First-principles data

Ta4AlSn (I422, #97), same cell size and shape as Ta4AlGe by LDA -> density of states N(E) averaged over approximately EF ± 0.2 eV 0.650 states/eV per atom
SnTe (tin monotelluride) (P63/mmc, #194) by HSE06 -> density of states N(E) averaged over approximately EF ± 0.2 eV 0.098 states/eV per atom
CaAu4Bi4 (I4/m, #87) by LDA -> density of states N(E) averaged over approximately EF ± 0.2 eV 0.395 states/eV per atom
Al2NiCu2 (I4/mmm, #139) by r2SCAN -> density of states N(E) averaged over approximately EF ± 0.2 eV 0.289 states/eV per atom
Ca3YPt4 (I4/mmm, #139), ε_[001] = -1.5%, uniaxial by PBEsol -> density of states N(E) averaged over approximately EF ± 0.2 eV 0.312 states/eV per atom, E_strained − E_unstrained 1.045 meV per atom, stress along the uniaxial loading direction (positive for tension) -1.100 GPa
Mn4CoAl5 (P4/mmm, #123) by AM05 -> density of states N(E) averaged over approximately EF ± 0.2 eV 0.478 states/eV per atom, spin polarization around the Fermi energy -29.48 %, largest on-site spin moment 2.218 Bohr magnetons
LaTaP2 (R-3m, #166) by AM05 -> density of states N(E) averaged over approximately EF ± 0.2 eV 0.352 states/eV per atom, mean magnitude of the group velocity on the Fermi surface 4.558 10⁵ m/s, modulus of rigidity (Hill average) 68.84 GPa, isotropic Young's modulus in the Voigt–Reuss–Hill (VRH) scheme 174.8 GPa, single-crystal elastic constant C11 210.2 GPa, single-crystal elastic constant C12 66.05 GPa
SnGeCSi5 (P222, #16), ε_[001] = +3%, uniaxial by TASK -> density of states N(E) averaged over approximately EF ± 0.2 eV 0.086 states/eV per atom